{"formula": "CH3CH2I* → CH2CH2I* + H* on Ru(0001) with 2.9 trimethylenemethane units per nm² preadsorbed", "case": "1.02 nm² cell, tmm: trimethylenemethane", "xc": "optB88-vdW//rev-vdW-DF2", "remark": "not checked against measurements; an adsorbed state may be short-lived", "reaction energy with each species adsorbed separately [eV]": 0.88}
{"formula": "reaction Zr(CH3O)(MeCp)2* → Zr(CH3O)(MeCp)* + (MeCp)* on Si-terminated ZrSi2(021) (axes c < a < b)", "xc": "r2SCAN+rVV10//rev-vdW-DF2", "remark": "this method puts whole depositions too far uphill", "reaction energy with each species adsorbed separately [eV]": -0.62}
{"formula": "the reaction (Cp)* → CHCHCHCHCH* on Cu(111)", "xc": "rev-vdW-DF2", "remark": "not checked against measurements", "reaction energy with each species adsorbed separately [eV]": 1.50}
{"formula": "the reaction SiCl3N(CH3)2* → N(CH3)2* + SiCl3* on Mo/Si-terminated tetragonal MoSi2(110)", "xc": "rev-vdW-DF2", "remark": "not checked against measurements", "reaction energy with each species adsorbed separately [eV]": -0.12}
{"formula": "reaction RuCl* → Ru* + Cl* on Ru/Si-terminated CsCl-type RuSi(110) precovered with 14.4 Si per nm²", "case": "0.97 nm² cell", "xc": "rev-vdW-DF2", "remark": "this method puts whole depositions too far uphill; an adsorbed state may be short-lived; the surface itself rearranges", "reaction energy with each species adsorbed separately [eV]": -0.29}
{"formula": "NH2/NH-terminated β-Si3N4(0001) (6.0 and 6.0 nm⁻², respectively)", "case": "reaction N-SiH2(NHtBu)* + H → N-SiH2* + tBuNH2 (ligand's removal by a hydrogen atom; following N-H* + SiH2(NHtBu)2 → N-SiH2(NHtBu)* + tBuNH2; the grafted Si is bonded to one NH of the surface), 1.50 nm² cell", "xc": "HSE06-D3(BJ)//r2SCAN+rVV10 with a ωB97M-V cluster correction", "remark": "not checked against measurements", "ΔE from infinitely separated reactants to infinitely separated products [eV]": 0.04}
{"formula": "Al(CH3)2–H bond-breaking step AlH(CH3)2* → Al(CH3)2* + H* on Al-terminated Al3Ta(110) with 3.6 N(CH3)2 nm⁻² preadsorbed", "case": "1.4 nm² cell", "xc": "r2SCAN+rVV10//rev-vdW-DF2", "remark": "this method puts whole depositions too far uphill; the layer rearranges into a higher form than its reference, and a lower one may exist", "reaction energy with each species adsorbed separately [eV]": -0.25}
{"formula": "amorphous Hf2Si2O5N2", "case": "reaction Hf-O + HCl → Hf-Cl + H-O of one molecule with one Hf-O bond, at one 2.33 Å bond picked as typical, with the attacked Hf bonded to 5 O and 3 N, and the leaving O to 1 Si and 2 Hf at angles of 92° and 100° to the bond", "xc": "r2SCAN on r2SCAN+rVV10 geometries", "remark": "the same calculation in r2SCAN+rVV10 missed its lab check on reaction energies; a learned potential made the glass; other bonds change too; the search is unsure in glasses with a metal; the molecule falls apart with no barrier; includes a lasting rearrangement of the glass", "energy of the product minus that of the free molecule plus the empty glass [eV]": 0.61}
{"formula": "conversion of surface-bound cyclo[C(CH3)(SiH)CHCHCHCH] to surface-bound cyclo[C(CH3)(Si)CHCHCHCH] and one hydrogen adatom on the scandium/silicon-terminated (010) face of ScSi (cell edges c < a < b)", "xc": "RPBE//rev-vdW-DF2", "remark": "not checked against measurements", "reaction energy with each species adsorbed separately [eV]": -0.20}
{"formula": "the reaction CH3CH2I* → CH2CH2I* + H* on Ir(111) precovered with 7.8 Cl per nm²", "case": "1.03 nm² cell", "xc": "RPBE//rev-vdW-DF2", "remark": "not checked against measurements; the search may have missed a lower arrangement of the layer", "reaction energy with each species adsorbed separately [eV]": 1.15}
{"formula": "fluorinated monoclinic HfO2(-111), with 18.3 F per nm²", "case": "ligand transfer F* + AlCl3 → Cl* + AlFCl2, which hands Cl to a top Hf atom (originally bonded to 5 F and 3 O), 1.31 nm² cell", "xc": "HSE06-D3(BJ)//r2SCAN+rVV10", "remark": "not checked against measurements; other bonds change too; the starting site has a lower form; the surface is metastable, as it has a lower form", "ΔE_rxn from the most strongly bound state found to the separated products [eV]": 2.01}
{"formula": "reaction W(CH3)* → W* + CH3* on Si-terminated tetragonal WSi2(112) precovered with 14.5 Si per nm²", "case": "1.24 nm² cell", "xc": "optB88-vdW//rev-vdW-DF2", "remark": "this method puts whole depositions too far uphill; the surface itself rearranges; an adsorbed state may be short-lived; the search may have missed a lower arrangement of the layer", "reaction energy with each species adsorbed separately [eV]": -1.05}
{"formula": "H/Si(110) at a coverage of one H on every top-layer Si atom", "case": "etch step (*Si)(*SiH)2SiH + F2(g) → (*Si)(*SiH)2SiF + HF(g) (F2 replacing H), 1.25 nm² cell", "xc": "RPBE//r2SCAN+rVV10", "remark": "not checked against measurements; the molecule's second half may instead land elsewhere or escape", "energy of the adsorbed products relative to the separated reactants [eV]": -6.22, "energy required to desorb the volatile reaction product [eV]": -0.02}
{"formula": "the reaction H2O* → OH* + H* on Rh(211) precovered with 2.8 CH2CHCH2 per nm²", "case": "1.07 nm² cell", "xc": "r2SCAN+rVV10//rev-vdW-DF2", "remark": "not checked against measurements; the slab's lower magnetic state isn't used", "reaction energy with each species adsorbed separately [eV]": -0.32}
{"formula": "pristine TiO2-terminated (001) facet of SrTiO3 in its tetragonal phase", "case": "etch step *TiCl + HCl(g) → *TiCl-Cl + H (on 1 O) (HCl splitting its H-Cl bond; once the site has reacted with 1 HCl), 1.21 nm² cell", "xc": "RPBE//r2SCAN+rVV10", "remark": "not checked against measurements; other bonds change too; the product isn't quite the equation's", "E(product) − E(separated reactants) [eV]": -1.06}
{"formula": "amorphous GeSe network", "case": "reaction Ge-Ge + HCl → Ge-Cl + H-Ge of one molecule with one Ge-Ge bond, at one 2.59 Å bond picked for a low product, with the attacked Ge bonded to 2 Se and 1 Ge, and the leaving Ge to 3 Se and 1 Ge at angles of 107°, 116° and 122° to the bond", "xc": "PBE0-D3(BJ) on r2SCAN+rVV10 geometries", "remark": "the same calculation in r2SCAN+rVV10 missed its lab check on reaction energies; a learned potential made the glass; the molecule splits at another bond first", "energy of the product minus that of the free molecule plus the empty glass [eV]": -0.41}
{"formula": "hexagonal La2O3(0001) with no adsorbates", "case": "etch step *OH + *OH → *O + H2O(g) (H2O forming from OH and a neighbouring OH; once the site has reacted with 2 HF), 1.20 nm² cell", "xc": "RPBE//r2SCAN+rVV10", "remark": "not checked against measurements; other bonds change too; the initial surface may have a lower form", "reaction energy to separated products [eV]": 0.74, "ΔE_rxn to the adsorbed (pre-desorption) products [eV]": 0.37}
{"formula": "reaction Al(acac)Cl2* → AlCl2* + acac* on Al/Cu-terminated θ-CuAl2(101)", "case": "acac: acetylacetonate", "xc": "optB88-vdW//rev-vdW-DF2", "remark": "this method puts whole depositions too far uphill", "reaction energy with each species adsorbed separately [eV]": 0.44}
{"formula": "the reaction SiH4* + I* → SiH3* + HI* on Si-terminated HfSi(210) (axes b < c < a)", "xc": "r2SCAN+rVV10//rev-vdW-DF2", "remark": "not checked against measurements", "reaction energy with each species adsorbed separately [eV]": 1.34}
{"formula": "amorphous Si2N2O with 1.7 NH2, 3.4 OH and 3.4 NH per nm²", "case": "etch step (*O)SiF3 + HF(g) + HF(g) → *OH + HF(g) + SiF4(g) (HF breaking the last Si-O back bond, with a second HF as the proton's relay; once the site has reacted with 2 HF; the site also has a dative bond to *NH2), at the Si that starts bonded to F at 1.64, F at 1.64, F at 1.67, N at 1.75 and O at 1.77 Å, whose 1.77 Å bond breaks, 1.18 nm² cell", "xc": "RPBE//r2SCAN+rVV10", "remark": "not checked against measurements; its edge-sharing tetrahedra may be unusually reactive; one patch of a glass that a learned potential made; one site of one small amorphous model; the reference surface relaxed to a lower form; the surface is metastable, as it has a lower form", "relative energy of the separated products (separated reactants = 0) [eV]": -1.26}
{"formula": "CH3CHCH2N(CH3)CH3* → CH3N(CH3)CH2CHCH2* + H* on the Al-terminated Ni2Al3(10-11) surface", "xc": "optB88-vdW//rev-vdW-DF2", "remark": "not checked against measurements", "reaction energy with each species adsorbed separately [eV]": -0.22}
{"formula": "(100) HfF4", "case": "ligand transfer F* + Al(CH3)3 → CH3* + AlF(CH3)2, which hands CH3 to a top Hf atom (originally bonded to 6 F; already with 1 CH3 in place of as many F), 1.52 nm² cell", "xc": "r2SCAN+rVV10", "remark": "not checked against measurements; the product has a lower form", "ΔE_rxn from the most strongly bound state found to the separated products [eV]": 2.36}
{"formula": "clean InN(0001)-2×2 with In adatoms", "case": "reaction B(C2H5)3(g) → B(C2H5)2* + C2H5* (dissociative adsorption; B(C2H5)2 goes to the In adatom and C2H5 to the In rest atom) at an adatom and the nearest rest atom (bare In and bare In), 1.30 nm² cell", "xc": "HSE06-D3(BJ)//r2SCAN+rVV10", "remark": "not checked against measurements", "energy of the product relative to the separated reactants [eV]": -0.17}
{"formula": "Br-covered Ta(110) (3.3 Br atoms per nm² on the terrace)", "case": "etch step *TaBr + *Br → TaBr2(g) (the Ta is an adatom, and takes Br from the terrace), 1.23 nm² cell", "xc": "RPBE//r2SCAN+rVV10", "remark": "not checked against measurements; its electronic state is in doubt; the open-shell product is less sure", "reaction energy to the separated products [eV]": 4.08}
{"formula": "surface-fluorinated α-Al2O3(0001), 10.2 F nm⁻²", "case": "ligand transfer F* + AlCl(CH3)2 → CH3* + AlFCl(CH3), which hands CH3 to a top Al atom (originally bonded to 2 O and 2 F; already with 2 CH3 in place of as many F), 1.37 nm² cell", "xc": "r2SCAN+rVV10", "remark": "not checked against measurements; a state may be metastable; the starting surface has a lower form", "reaction energy from the separated reactants to the separated products, in the surface's lowest form found [eV]": 1.37}
{"formula": "reaction Zr(CH3CH(CH2)CH3)CpCl2* → Zr(CH3C(CH2)CH3)CpCl2* + H* on Al-terminated D023-ZrAl3(110)", "xc": "rev-vdW-DF2", "remark": "this method puts whole depositions too far uphill; a bond is so stretched that an adsorbate may be little more than its pieces", "reaction energy with each species adsorbed separately [eV]": 0.20}
{"formula": "Ge(001)-(2×1) with no spectator adsorbates around the reaction site", "case": "reaction GaCH3* → Ga* + CH3* (decomposition of an adsorbed fragment; the group's CH3 moves to a surface Ge atom that is two bonds from its site) bridging the two atoms of one dimer (Ge and Ge), 2.56 nm² cell", "xc": "HSE06-D3(BJ)//r2SCAN+rVV10", "remark": "not checked against measurements; the initial surface has a lower form; the surface rearranged as it relaxed", "ΔrE [eV]": -0.91}
{"formula": "otherwise clean AlAs(110)", "case": "reaction CH3* + H* → CH4(g) (recombinative desorption) at two bonded surface atoms (Al-CH3 and As-H), 1.36 nm² cell", "xc": "HSE06-D3(BJ)//r2SCAN+rVV10", "remark": "not checked against measurements", "reaction energy to the separated products [eV]": 0.12, "ΔE_rxn to the adsorbed products, prior to product desorption [eV]": -0.13, "energy cost of releasing the product molecule from the surface into the gas phase [eV]": 0.25}
{"formula": "reaction Al(Me-amd)(C2H5)* → Al(C2H5)* + Me-amd* on Al/Cu-terminated η2-CuAl(001) (axes b < c < a)", "case": "Me-amd: N,N'-dimethylacetamidinate", "xc": "r2SCAN+rVV10//rev-vdW-DF2", "remark": "this method puts whole depositions too far uphill", "reaction energy with each species adsorbed separately [eV]": 0.63}
{"formula": "amorphous CaMgSi2O6 network", "case": "reaction Ca-O + H2 → Ca-H + H-O of one molecule with one Ca-O bond, lowest found in a search over such bonds", "xc": "rev-vdW-DF2 on r2SCAN+rVV10 geometries", "remark": "the same calculation in r2SCAN+rVV10 missed its lab check on reaction energies; a learned potential made the glass; the search is unsure in glasses with a metal", "energy of the product minus that of the free molecule plus the empty glass [eV]": 0.86}
{"formula": "reaction dmap* → CH3N(CH3)CH2C(CH3)O* + H* on Ni-terminated δ-Ni2Si(100) (axes b < a < c) precovered with 15.3 Si per nm²", "case": "1.05 nm² cell, dmap: 1-dimethylamino-2-propoxide", "xc": "optB88-vdW//rev-vdW-DF2", "remark": "not checked against measurements; the surface itself rearranges", "reaction energy with each species adsorbed separately [eV]": 0.05}
{"formula": "amorphous Nb2O5 network", "case": "reaction Nb-O + H2S → Nb-SH + H-O of one molecule with one Nb-O bond, at one 3.39 Å bond picked for a low transition state, with the attacked Nb bonded to 5 O, and the leaving O to 2 Nb at angles of 113° and 134° to the bond", "xc": "PBE0-D3(BJ) on r2SCAN+rVV10 geometries", "remark": "the same calculation in r2SCAN+rVV10 missed its lab check on reaction energies; a learned potential made the glass; other bonds change too; the search is unsure in glasses with a metal; the attacked bond doesn't fully break; counted from a lower form of the glass", "energy of the product minus that of the free molecule plus the empty glass [eV]": -0.62}